Within r2SCAN, CsHfTaO₅ in C2/m is found to have a net spin moment of 0.00 μB/atom.
potassium tin trichloride in P2₁/m was studied in r2SCAN+rVV10, where its theoretical density equals 2.96 g/cc and its cohesive energy (E_coh) equals 3.32 eV per atom.